Simulation summary

At the DFT (r2SCAN) level, rock salt boron phosphide shows an incompressibility of 160 GPa. Measurements on BP (diamond-like, F-43m) find a bulk modulus of 174 GPa.
At the DFT (r2SCAN) level, YFe6Ga6 (Immm) shows an incompressibility of 124 GPa.
According to r2SCAN+U+rVV10, rhombohedral WMn₃O₆ (R3̄) has an incompressibility of 140 GPa.
At the DFT (r2SCAN) level, tetragonal ZnCo₂Si (P4/mmm) shows an incompressibility of 197 GPa.
At the DFT (r2SCAN) level, hexagonal Co₄MnTh (P6̄m2) shows an incompressibility of 142 GPa.
At the r2SCAN+rVV10 level, rhombohedral BaLi₄As₂ (R3̄m) shows an incompressibility of 38 GPa.
According to DFT (r2SCAN), Ti2ZnB2 (Cmmm) has an incompressibility of 177 GPa.
At the DFT (r2SCAN) level, Ti₂GeC MAX phase shows an incompressibility of 166 GPa. When Ti2GeC (P63/mmc) is measured, the bulk modulus is 211 GPa (298 K, compression).